With r²SCAN, we obtain for calcite CaCO3 [R-3c, No. 167] an electrons per atom (filled shells, C 2p) of 1.4, a band centre from the valence band top (filled shells, C 2p) of -5.83 eV, an electrons per atom (filled shells, O 2p) of 4.9 and a band centre from the valence band top (filled shells, O 2p) of -2.98 eV.
Calculations on the potassium lead cadmium fluoride K2PbCdF6 [P2_1/c, No. 14] with r²SCAN yield an electrons per atom (filled shells, K 3p) of 6.0, a band centre from the valence band top (filled shells, K 3p) of -11.44 eV, an electrons per atom (filled shells, Pb 6s) of 1.9, a band centre from the valence band top (filled shells, Pb 6s) of -4.76 eV, an electrons per atom (filled shells, Pb 6p) of 0.7 and a band centre from the valence band top (filled shells, Pb 6p) of -3.46 eV.
With r²SCAN, we obtain for the copper niobium selenide CuNb3Se6 [P6_3/mcm, No. 193] an electrons per atom (filled shells, Cu 3d) of 9.7, a band centre from the Fermi level (filled shells, Cu 3d) of -2.30 eV, an electrons per atom (filled shells, Nb 4d) of 4.2, a band centre from the Fermi level (filled shells, Nb 4d) of -2.69 eV, an electrons per atom (filled shells, Se 4p) of 4.4 and a band centre from the Fermi level (filled shells, Se 4p) of -3.40 eV.
Calculations on intermetallic Nb4GaAl [P4/mcc, No. 124] with r²SCAN yield an electrons per atom (filled shells, Al 3p) of 2.3 and a band centre from the Fermi level (filled shells, Al 3p) of -2.71 eV.